Simulation summary

Q: What does r2SCAN meta-GGA give for AuS2Tl (P4/mbm)?
A: The formation energy from the elements is -0.25 eV/atom.

Q: What does r2SCAN+rVV10 give for SbSn2Zn (I-42d)?
A: The shear modulus of elasticity is 5 GPa and the modulus of elasticity is 16 GPa.

Task: estimate the r2SCAN meta-GGA result for MgN4Sc4 (I4/m).
Answer: ρ 3.78 g cm⁻³, E_hull (compound itself excluded from the hull) 148 meV per atom, cohesive energy Ec 5.90 eV/atom and density of states at the Fermi energy 0.09 per eV per atom

Task: estimate the r2SCAN meta-GGA result for Al2Co3Rh3 (P4/mmm) (remark: the magnetic order is undecided).
Answer: magnetic moment 0.84 μB/atom

Q: What does r2SCAN+rVV10 give for N4TaZr3 (Pm-3m)?
A: The cell volume per atom is 11.6 Å³/atom.

Q: What does r2SCAN+rVV10 give for AlCLi (R-3m)?
A: The ρ is 2.48 g cm⁻³, the E_hull (compound itself excluded from the hull) is 8 meV per atom and the cohesive energy Ec is 4.59 eV/atom.

Q: What does RPBE give for an AcPbPd2(001) slab (Pmma)?
A: The adsorption energy of atomic carbon at the GGA-RPBE level is 4.08 eV, the RPBE adsorption energy of CH3 is 1.19 eV and the RPBE adsorption energy difference ΔE_C − ΔE_CH3 is 2.89 eV.

Q: What does r2SCAN meta-GGA give for Ta3Hg2C2 (R-3m)?
A: The cell volume per atom is 15.1 Å³/atom.

Task: estimate the r2SCAN meta-GGA result for Co4Fe3Mn (R-3m).
Answer: maximum local magnetic moment 3.34 μB, Js 2.40 T, absolute value of the spin polarization at EF 69 % and FM stabilisation energy against the most favourable competing order 173 meV per magnetic atom

Task: estimate the r2SCAN+rVV10 result for MnSe7Zr3 (P-3).
Answer: ρ 5.44 g cm⁻³, E_hull (compound itself excluded from the hull) 16 meV per atom and cohesive energy Ec 5.10 eV/atom

Task: estimate the r2SCAN+rVV10 result for F2N6Y6Zr (R-3m).
Answer: shear modulus of elasticity 102 GPa and modulus of elasticity 248 GPa

Q: What does DFT (PBEsol) give for Hg2Nb2O7 pyrochlore?
A: The ρ is 8.13 g cm⁻³ and the E_hull (compound itself excluded from the hull) is -5 meV per atom.